Calculations on an interstitial vanadium atom in silicon with r²SCAN (remark: may be far off, from a poor partition) yield a Bader charge of the V atom (defect charge +2) of 1.01 e and a Bader charge of the V atom (defect charge -1) of 0.71 e.
Calculations on vanadium (V, which isn't a vacancy) on Hf's site in monoclinic HfO2 in P21/c with r²SCAN yield a Bader charge of the V atom (defect charge +1) of 2.34 e, a Bader charge of the V atom (defect charge 0) of 2.18 e, a Bader charge of the V atom (defect charge -1) of 1.95 e and a Bader charge of the V atom (defect charge -2) of 1.56 e.
Calculations on vanadium replacing In in indium nitride with r²SCAN yield a Bader charge of the V atom (defect charge +2) of 2.01 e.